crystal; system; method; remark; result
missing O atom near the interface of SiO2 with 4H-SiC(11-20); 4.4 Å into the amorphous SiO2 from interface 1, at a site bonded to 2 Si, Fermi level at the VBM of 4H-SiC, against O2 molecules; r²SCAN; "one site in one model; not checked against measurements"; defect formation energy in charge state 0 4.80 eV
clean amorphous InGaZnO4 with adsorbed CH4; molecularly adsorbed at 0.86 per nm²; RPBE-D3//r²SCAN+rVV10; "not checked against measurements; one small patch, and a learned potential made the glass"; ΔE_ads (negative means binding) -0.34 eV
monoclinic HfO2; substitutional F impurity at the O site, +1 charged defect at the triply coordinated oxygen position; r²SCAN; -; "minimum fluorine–oxygen separation r_min 2.47 Å; spring constant for stretching between fluorine and the closest oxygen atom 3.9 eV/Å²; separation of fluorine from its 2nd nearest neighbouring oxygen atom 2.53 Å; bond-stretching force constant between fluorine and its 2nd closest oxygen atom 3.5 eV/Å²"
low-cristobalite SiO2(101) (single-silanol coverage: 4.9 nm⁻²); "band of the rock of SiH2 bonded to I and O (mixed with the twist of SiH2 bonded to I and O; skeletal bend at SiH2 bonded to I and O; one mode per cell) at the reacting site before the step O-SiH2I* + H2O → O-SiH2(OH)* + HI (earlier: SiH2I2 binds at O-H and loses I as HI), slab model with a cell area of 1.6 nm²"; r²SCAN+rVV10; -; proportion of the band due to the named motion 61 %
[TiF5(OH)]²⁻ anion in water; singlet with an octahedral ligand arrangement; ωB97M-V/SMD//B3LYP-D4 with no outer waters; -; "minimum Ti–F Wiberg bond order 0.57; largest Ti–F Wiberg bond order 0.63; Ti–hydroxido Wiberg BO 0.76"
bare wz-ZnO(10-10) slab; "etch step *Zn + *OH + HF(g) → *Zn-F + H2O(g) (HF turning OH into H2O; once the site has reacted with 1 HF), lateral cell size: 1.34 nm²"; r²SCAN+rVV10; -; length of the new zinc–fluorine bond in the reaction product 2.07 Å
HCl/m-ZrO2(-111) adsorption system, fluorinated surface with 18.0 fluorine atoms/nm²; molecularly adsorbed at 0.75 per nm²; r²SCAN+rVV10; "not checked against measurements; the surface is metastable, as it has a lower form; a bond of the surface opens"; ΔE_ads (negative means binding) -0.39 eV
wurtzite GaN with Lu on 16.7% of the cation sites; (0001) film at -2% biaxial strain, one quasi-random Ga40Lu8N48 cell; LDA; the same calculation in r2SCAN+rVV10 missed its lab check; "high-frequency dielectric constant perpendicular to the c axis 5.90; ε∞ parallel to c 6.15"
dissociation of adsorbed CH2NH2 into adsorbed CH2NH and H on Ru(0001); -; rev-vdW-DF2; this method missed its lab check; transition-state energy relative to the adsorbed reactant 1.08 eV
SiO2/Si(001) stack (structure 2); "O atom (bonded to 2 Si at 1.62 to 1.64 Å with an angle of 138°; 2.7 Å from the defect's centre; 0.5 Å into the Si from the interface) at interstitial H (charge +1; 2.5 Å into the Si from the interface) in a stack"; r²SCAN ΔSCF on HSE06 geometries; "atoms' shifts narrowly missed their lab check; one small model of the interface"; O 1s core-level shift relative to the same atom in the defect-free structure 0.64 eV
diamond cubic Si; Ir on a lattice site, charge state q = 0, spin S = 1/2, defect density 1×10²⁰ cm⁻³, relaxation time approximation at 300 K; PBEsol (partly with r²SCAN force constants) + T-matrix and Boltzmann transport; "the same calculation in r2SCAN missed its lab check; leaves out scattering by the defect's spin or reorientation; rough, as its electronic state depends on the k-points"; "cut-off frequency below which phonon modes account for 50% of the lattice heat conduction 3.1 THz; phonon mean free path at 50% cumulative thermal conductivity 72 nm"
the gas-phase dissociative ionization e⁻ + YCl3(NHMe2) → YCl2(NHMe2)⁺ + Cl + 2 e⁻; -; B2GP-PLYP-D3(BJ)//ωB97X-D3(BJ); not checked against measurements; thermodynamic energy threshold E_thr at 0 K 11.16 eV